Calculated properties

Within DFT-PBEsol, tetragonal FeInRh₂ (space group No. 123) (-4.5% strain applied along the [100] axis) is found to have an electronic DOS in a window of about ±0.2 eV centered on the Fermi energy of 0.694 states/eV per atom, an average band velocity magnitude at EF of 2.837 10⁵ m/s, a near-EF spin polarization of -62.56 %, a largest single-site spin moment (m_max) of 3.212 μ_B, an E_strain of 4.210 meV atom⁻¹ and a uniaxial stress (tension positive) of -3.422 GPa.
orthorhombic Cu₃Mo (space group No. 47) was studied in DFT-PBEsol (remark: doubtful), where its electronic DOS in a window of about ±0.2 eV centered on the Fermi energy equals 0.630 states/eV per atom.
Within DFT (LDA), tetragonal Cu₄Sn (space group No. 87) (-1.6% (001) biaxial strain) is found to have an electronic DOS in a window of about ±0.2 eV centered on the Fermi energy of 0.266 states/eV per atom.
Within DFT-PBEsol, tetragonal Cu₈NiPt (space group No. 83) (+0.8% (001) biaxial strain) (remark: doubtful) is found to have an electronic DOS in a window of about ±0.2 eV centered on the Fermi energy of 0.454 states/eV per atom.